Crystal	Symmetry	System	Method	Bulk modulus K [GPa]
sodium copper zirconium selenide NaCuZrSe₃	Cmcm	-	SevenNet-0 (machine-learned potential)	33
Ta2IrCo3Ni2	Cmmm	-	MACE-MPA-0 (machine-learned potential)	266
magnesium vanadium selenide MgVSe₂	C2/m	-	r²SCAN	74
Ba2AlSnP	P21/m	-	SevenNet-0 (machine-learned potential)	28
lanthanum yttrium silicide LaY₃Si₄	Cm	ordered Cm structure with 44% unlike-atom pairs	PET-OMAD-S (machine-learned potential)	79
YTaN₂O	Ima2	-	GGA-PBEsol	225
sodium cadmium iodide NaCdI₃	R3̄	-	MACE-MPA-0 (machine-learned potential)	17
CuGa2Te4	I-42m	started as I-42m	PET-OMAD-S (machine-learned potential)	35